ZnGaNO (space group Pca21), P substituting for N, 1 in 8 / PET-OMat-S (machine-learned potential) / substitution energy: 1.5 eV
TiPt5P (space group P4/mmm), Cl substituting for P, 1 in 4 / r2SCAN+SOC / substitution energy: 3.8 eV
HfS8Sn3 (space group Pm, #6), Sb atom occupying a Sn lattice site (site 2 of 3), 1 out of 6 / MACE-MPA-0+D3(BJ) (machine-learned potential) / substitution energy: 0.7 eV
As4GaIn7Sb4 (space group Pm, #6), Ge atom occupying an As lattice site (site 1 of 4), 1 out of 8 / r²SCAN / substitution energy: 1.0 eV
Ti2AlC MAX phase (space group P63/mmc), Ca substituting for Ti, 1 in 16 / PET-OMat-S (machine-learned potential) / substitution energy: 3.2 eV
C15 Co2Ti (space group Fd-3m, #227), Zn atom occupying a Ti lattice site, 1 out of 8 / HSE / substitution energy: 0.8 eV
PtS (space group P42/m), Ir substituting for Pt (site 1 of 3), 1 in 16 / GGA-PBEsol / substitution energy: 1.5 eV
S2Si (space group P21/c, #14), Cr atom occupying a Si lattice site, 1 out of 12 / HSE06+D3(BJ) (remark: doubtful: it includes the strain energy of another functional's geometry) / substitution energy: 1.3 eV
RuO2 (space group P42/mnm), C substituting for O, 1 in 16 / MS2 (remark: doubtful: it includes the strain energy of another functional's geometry) / substitution energy: 4.8 eV
Al6Ga2N7P (space group P3m1, #156), Hg atom occupying an Al lattice site (site 6 of 6), 1 out of 18 / r²SCAN (remark: doubtful) / substitution energy: 4.3 eV
L12 Pd3Ti, As atom occupying a Pd lattice site, 1 out of 24 / r²SCAN / substitution energy: 1.9 eV
HgPo (space group P3121, #152), Ga atom occupying a Hg lattice site, 1 out of 12 / optPBE-vdW (remark: doubtful: it includes the strain energy of another functional's geometry) / substitution energy: 0.0 eV
pyrochlore Lu2O7Sn2, Sr atom occupying a Lu lattice site, 1 out of 8 / r²SCAN / substitution energy: 4.1 eV
K2PbZrSe4 (space group P2/m), Sr substituting for K (site 1 of 2), 1 in 8 / DFT-LDA (remark: doubtful: it includes the strain energy of another functional's geometry) / substitution energy: -0.8 eV
CdO3SnZn (space group P21/m, #11), Ga atom occupying a Zn lattice site, 1 out of 4 / HSE06+D3(BJ) (remark: doubtful: it includes the strain energy of another functional's geometry) / substitution energy: -0.1 eV
Bi2O4Sr (space group C2/m, #12), Lu atom occupying a Sr lattice site, 1 out of 4 / SOGGA (remark: doubtful: it includes the strain energy of another functional's geometry) / substitution energy: -0.7 eV
Hf2NiPtSi2 (space group R3m, #160), Au atom occupying a Pt lattice site, 1 out of 4 / r2SCAN+rVV10+SOC / substitution energy: 2.1 eV
BKS2 (space group R-3c, #167), Na atom occupying a K lattice site, 1 out of 6 / HSE / substitution energy: 0.5 eV
fluorite-type PtSn2, Pd atom occupying a Sn lattice site, 1 out of 16 / HSE (remark: doubtful: it includes the strain energy of another functional's geometry) / substitution energy: -0.2 eV
HfS3 (space group P21/m), Lu substituting for Hf, 1 in 8 / rVV10 (remark: doubtful) / substitution energy: 0.5 eV
SeV (space group Cmcm, #63), Mo atom occupying a vanadium lattice site, 1 out of 16 / r²SCAN / substitution energy: 2.5 eV
Cd3O8Zn5 (space group P3m1, #156), Ni atom occupying a Zn lattice site (site 5 of 5), 1 out of 15 / HSE (remark: doubtful: it includes the strain energy of another functional's geometry) / substitution energy: 1.6 eV
Al5Ta4 (space group I4/mmm, #139), Pb atom occupying an Al lattice site (next to 8 Al and 4 Ta), 1 out of 15 / r2SCAN+rVV10 / substitution energy: 2.3 eV
CoFe7 (space group I4/mmm, #139), Pt atom occupying a Fe lattice site (site 1 of 3), 1 out of 28 / SevenNet-l3i5 (machine-learned potential) / substitution energy: -0.4 eV